Computed values

An ordered alloy with Mg on 1 of 16 Mo sites in Mo (space group Im-3m) (neutral Mo15Mg cell of symmetry Pm-3m, in tension along [100], other stresses relaxed) was studied in r2SCAN, where its transverse strain perpendicular to the loading direction and to [010] at 1% tensile strain equals -0.3 %, its transverse strain perpendicular to the loading direction and to [010] at 2.5% tensile strain equals -0.7 %, its transverse strain perpendicular to the loading direction and to [010] at 5% tensile strain equals -1.3 %, its transverse strain perpendicular to the loading direction and to [010] at 7.5% tensile strain equals -1.9 %, its transverse strain perpendicular to the loading direction and to [010] at 10% tensile strain equals -2.6 % and its transverse strain perpendicular to the loading direction and to [010] at 12.5% tensile strain equals -3.4 %.
Within r2SCAN, an ordered alloy with molybdenum at a site fraction x = 1/16 on the tungsten sublattice of tungsten (space group Im-3m, no. 229) (neutral W15Mo supercell, space group Pm-3m, uniaxial tension along [100], transverse stresses relaxed) is found to have a transverse strain perpendicular to the loading direction and to [010] at 15% tensile strain of -4.4 %, a transverse strain perpendicular to the loading direction and to [010] at 17.5% tensile strain of -5.2 % and a transverse strain perpendicular to the loading direction and to [010] at 20% tensile strain of -6.3 %.